Computed values

r²SCAN run on Os (P6₃/mmc), unsupported (0001) film with a thickness of 1.08 nm, made, 5 atomic layers, with 7.7 Cl atoms/nm² adsorbed in an ordered layer on the top face finished: Cl height above the topmost atom of the film = 2.05 Å, smallest Cl adatom–Os nearest-neighbour separation = 2.40 Å
r²SCAN run on CoSi (P2₁3), unsupported (100) film with a thickness of 0.66 nm, made, 12 atomic layers, both faces Co/Si-terminated and cut 0.87 Å above the next Co/Si layer, with 5.2 Cl atoms/nm² adsorbed in an ordered layer on the top face (remark: magnetic here, unlike the bulk, perhaps spuriously) finished: Cl height above the topmost atom of the film = 1.90 Å, smallest Cl adatom–Si nearest-neighbour separation = 2.21 Å, smallest Cl adatom–Co nearest-neighbour separation = 2.38 Å